Computed values

According to revPBE, the $\mathrm{Cd_{Ga}}$ defect (site 1 of 3) in Ga-Sn compound Ga$_{3}$Sn in Cm (1 out of 24) (remark: doubtful: it includes the strain energy of another functional's geometry) has a substitution energy of 0.10 eV. According to LDA, the $\mathrm{Zr_{Ti}}^{0}$ defect in Sr$_{3}$ZrTi$_{2}$O$_{9}$ (strontium zirconium titanium oxide) in P$\bar{3}$m1 (30-atom supercell) has a mean outward shift of the defect site's first shell of neighbours of 0.087 Å and a largest shift of a host atom of 0.114 Å. At the PBE level, the $\mathrm{Al_{Cd}}$ defect in wurtzite CdTe in P6$_{3}$mc (1 out of 18) shows a lattice constant a of 4.694 Å, a lattice constant c of 7.604 Å, a mean distance from the doped site to its 4 nearest neighbours of 2.708 Å and a change in volume per atom of -0.013 %. At the PBE+D3(BJ) level, AlGa$_{5}$P$_{3}$As$_{3}$ in Pm shows a theoretical band gap of 1.30 eV. At the PBE level, the $\mathrm{Li_{i}}^{0}$ defect in ordered Mg$_{0.5}$Zn$_{0.5}$O in Cmmm (supercell size: 32 atoms, reference: pure elements) shows a formation energy of 0.22 eV. At the PBE level, PbHfS3 in Pnma (remark: doubtful: it includes the strain energy of another functional's geometry) shows a formation energy of -1.15 eV per atom. According to PBEsol, the (11$\bar{2}$0) surface of Na$_{3}$YCl$_{6}$ (sodium yttrium chloride) in R$\bar{3}$ (14.1 Å slab) has an ionization potential of 7.03 eV. According to PBEsol, the $\mathrm{Ca_{Na}}$ defect in NaLaTi$_{2}$O$_{6}$ (sodium lanthanum titanium oxide) in I$\bar{4}$2m (1 out of 4) has a substitution energy of -2.46 eV. According to PBE, a sheet of Zn2PbGeO4 has a lattice constant a of 3.905 Å, a mean distance to the nearest neighbour of 2.063 Å, a height between the outermost atoms of 1.710 Å, a mean distance from Pb to its 4 nearest neighbours of 2.388 Å and a mean distance from Ge to its 4 nearest neighbours of 2.082 Å. At the HSE06@PBE level, a 2D sheet of ordered Ge$_{0.5}$Si$_{0.5}$P in Cm (1-layer slab) shows an electron affinity of 3.65 eV. According to r2SCAN, a neutral N vacancy (site 3 of 4) in Nb4WCN4 in P3m1 (40-atom cell) has a mean outward shift of the defect site's first shell of neighbours of 0.003 Å and a largest shift of a host atom of 0.055 Å. At the PBEsol level, ordered Ge$_{0.5}$Si$_{2.5}$N$_{4}$ in Pm shows a lattice constant a of 7.678 Å, a lattice constant b of 2.939 Å, a lattice constant c of 7.701 Å and a β of the conventional cell of 119.8 °. According to PBEsol, Pb substituting for Pt (next to 12 Pt) in Pt7Au in Fm-3m (1 in 28) has a density of states within about 0.4 eV of the Fermi level of 1.157 states/eV per atom. According to PBEsol, RbNaLi2O2 in Pmn21 has a theoretical smallest direct gap of 1.659 eV. At the PBE level, the $\mathrm{V_{Ni}}^{0}$ defect in Be$_{4}$NiSi (beryllium nickel silicide) in F$\bar{4}$3m (supercell size: 24 atoms, reference: pure elements) shows a formation energy of 2.25 eV. At the PBE level, Cs2PbSnICl5 in Pmmm shows a density of 3.771 g/cm³, a mean distance to the nearest neighbour of 3.062 Å, a lattice constant a of 5.661 Å, a lattice constant b of 6.153 Å, a lattice constant c of 11.33 Å and a mean distance from Cl to its 2 nearest neighbours of 2.880 Å. At the PBEsol level, the (101) surface of Zr$_{2}$Si (zirconium silicide) in I4/mcm (10.3 Å slab) shows a surface energy of 2.19 J/m². At the PBE level, In$_{2}$AlP$_{3}$ (indium aluminum phosphide) in P3m1 (remark: doubtful: it includes the strain energy of another functional's geometry) shows a formation energy of -0.33 eV per atom. According to PBE, the (11$\bar{2}$0) surface of Mn-V-Bi compound MnVBi$_{2}$ in P$\bar{3}$m1 (8.4 Å slab) has a work function of 4.33 eV. According to PBE, the (010) surface of AlBN$_{2}$ in Cm (5.3 Å slab) has an ionization potential of 4.99 eV. According to SevenNet-l3i5+D3(BJ) (machine-learned potential), ordered Ge$_{0.5}$Si$_{0.5}$O$_{2}$ in Pmn2$_{1}$ has a volume of 8.7 Å³ per atom. At the PBEsol level, LiTaO$_{3}$ (lithium tantalum oxide) in C2/m (remark: doubtful) shows a mean electron effective mass of 1.27 electron masses. At the PBEsol level, the (110) surface of Ti-Co-Cu-Al compound TiCoCuAl in P4mm (7.9 Å slab) shows a theoretical band gap of 0.00 eV. According to PBEsol, Pd$_{3}$TiSi$_{3}$Ge in Pm has a mean distance from Pd to its 10 nearest neighbours of 2.717 Å.